Computed values

Q: What does r2SCAN meta-GGA give for zinc telluride (P6422) (+0.75% biaxial strain in the (0001) plane)?
A: The lowest optical phonon at the zone centre (negative if imaginary) is 52.72 cm⁻¹.

Task: estimate the SevenNet-0 (machine-learned potential) result for GeSiC2 (R3m) (on the lattice of SnSiC2).
Answer: lowest optical phonon at the zone centre (negative if imaginary) 202.1 cm⁻¹

Task: estimate the DFT (PBEsol) result for ScInN2 (R-3m) (-3% uniaxial strain along [0001]).
Answer: lowest optical phonon at the zone centre (negative if imaginary) 146.5 cm⁻¹ and mean electronic relative permittivity 9.070

Task: estimate the DFT (PBEsol) result for ordered CdSe0.75Te0.25 (P3m1) (+3% uniaxial strain along [0001]).
Answer: lowest optical phonon at the zone centre (negative if imaginary) 25.40 cm⁻¹

Q: What does PET-OMat-S (machine-learned potential) give for intermetallic HfPdAl (F-43m) (on the lattice of HfAuAl)?
A: The lowest optical phonon at the zone centre (negative if imaginary) is 141.9 cm⁻¹.

Task: estimate the PET-OMat-S (machine-learned potential) result for CuGaSi (F-43m).
Answer: lowest optical phonon at the zone centre (negative if imaginary) 111.8 cm⁻¹

Q: What does PET-OMAD-S (machine-learned potential) give for intermetallic Sr2Hf2Pb2Bi (Cc)?
A: The lowest optical phonon at the zone centre (negative if imaginary) is 30.57 cm⁻¹.

Task: estimate the MACE-MPA-0 (machine-learned potential) result for L10 TiGa (P4/mmm).
Answer: lowest optical phonon at the zone centre (negative if imaginary) 163.0 cm⁻¹

Task: estimate the DFT (PBE) result for silver hydrogen fluoride (R-3m) (remark: doubtful).
Answer: lowest optical phonon at the zone centre (negative if imaginary) 83.56 cm⁻¹

Q: What does PET-OMat-S (machine-learned potential) give for CrSO6 (P4mm)?
A: The lowest optical phonon at the zone centre (negative if imaginary) is -244.7 cm⁻¹.

Q: What does DFT (PBEsol) give for ordered In0.5Al0.5N (R3m) (on the lattice of InGaN2)?
A: The lowest optical phonon at the zone centre (negative if imaginary) is 143.2 cm⁻¹.

Q: What does DFT (PBEsol) give for gallium aluminum arsenide (GaAl5As6) (Pmm2)?
A: The lowest optical phonon at the zone centre (negative if imaginary) is 60.96 cm⁻¹, the mean electronic relative permittivity is 10.19 and the long-wavelength refractive index (mean over directions) is 3.192.

Q: What does SevenNet-0 (machine-learned potential) give for elemental tin (I4/mmm)?
A: The lowest optical phonon at the zone centre (negative if imaginary) is 40.98 cm⁻¹.

Task: estimate the PET-MAD-S 1.6 (machine-learned potential) result for ordered Cd0.5Zn0.5O (P3m1).
Answer: lowest optical phonon at the zone centre (negative if imaginary) 66.53 cm⁻¹

Task: estimate the DFT (PBE) result for ordered CuAl0.5Ga0.5S2 (P-3m1).
Answer: lowest optical phonon at the zone centre (negative if imaginary) 24.49 cm⁻¹

Q: What does PW91 give for C15 ZrW2?
A: The lowest optical phonon at the zone centre (negative if imaginary) is 131.8 cm⁻¹.

Q: What does MACE-MPA-0 (machine-learned potential) give for intermetallic Re2CoGa (Fm-3m)?
A: The lowest optical phonon at the zone centre (negative if imaginary) is 71.62 cm⁻¹.

Task: estimate the r2SCAN meta-GGA result for MoSn2 (P6222).
Answer: lowest optical phonon at the zone centre (negative if imaginary) 86.89 cm⁻¹

Q: What does PET-OMat-S (machine-learned potential) give for WO3 (Pm-3m) (+2.4% biaxial strain in the (001) plane, other dimensions held)?
A: The lowest optical phonon at the zone centre (negative if imaginary) is -175.1 cm⁻¹.

Q: What does SevenNet-l3i5 (machine-learned potential) give for BaPt2Se3 (P41212)?
A: The lowest optical phonon at the zone centre (negative if imaginary) is 19.48 cm⁻¹.

Q: What does DFT (PBEsol) give for KLaNBr (R3m) (+1.6% biaxial strain in the (11-20) plane)?
A: The lowest optical phonon at the zone centre (negative if imaginary) is 66.29 cm⁻¹, the mean electronic relative permittivity is 4.886 and the long-wavelength refractive index (mean over directions) is 2.211.

Task: estimate the r2SCAN+D3(BJ) result for orthorhombic SiSe2 (Ibam) (+3% biaxial strain in the (100) plane, other dimensions held).
Answer: lowest optical phonon at the zone centre (negative if imaginary) 46.91 cm⁻¹

Q: What does DFT (PBEsol) give for GaAlNAs (P3m1) (+2% biaxial strain in the (0001) plane)?
A: The lowest optical phonon at the zone centre (negative if imaginary) is 82.60 cm⁻¹.

Q: What does DFT (PBEsol) give for intermetallic TaMn2 (P63/mmc) (-1.6% biaxial strain in the (0001) plane)?
A: The lowest optical phonon at the zone centre (negative if imaginary) is 85.78 cm⁻¹.

Task: estimate the r2SCAN+SOC result for zinc aluminum carbide (ZnAlC) (F-43m).
Answer: lowest optical phonon at the zone centre (negative if imaginary) 178.1 cm⁻¹

Task: estimate the MACE-MPA-0 (machine-learned potential) result for K2MgSiO4 (F-43m).
Answer: lowest optical phonon at the zone centre (negative if imaginary) -161.8 cm⁻¹

Task: estimate the MACE-MPA-0 (machine-learned potential) result for LaGdRu6Sn4 (P6/mmm).
Answer: lowest optical phonon at the zone centre (negative if imaginary) -77.03 cm⁻¹

Task: estimate the SevenNet-l3i5 (machine-learned potential) result for Hg2Zn4Se3Te3 (P3m1) (+4.5% shear strain between [11-20] and [0001]).
Answer: lowest optical phonon at the zone centre (negative if imaginary) 17.56 cm⁻¹

Task: estimate the DFT (PBEsol) result for gallium aluminum arsenide (Ga2AlAs3) (Imm2) (+3% uniaxial strain along [010], other dimensions held).
Answer: lowest optical phonon at the zone centre (negative if imaginary) 76.21 cm⁻¹

Task: estimate the DFT (PBEsol) result for ordered Hg0.25Zn0.75S (Pm).
Answer: lowest optical phonon at the zone centre (negative if imaginary) 32.04 cm⁻¹

Task: estimate the PET-OMat-S (machine-learned potential) result for Na3VP2Cl2 (Fmm2).
Answer: lowest optical phonon at the zone centre (negative if imaginary) 39.57 cm⁻¹

Task: estimate the DFT (PBE) result for B2Te5 (I4/m).
Answer: lowest optical phonon at the zone centre (negative if imaginary) 85.12 cm⁻¹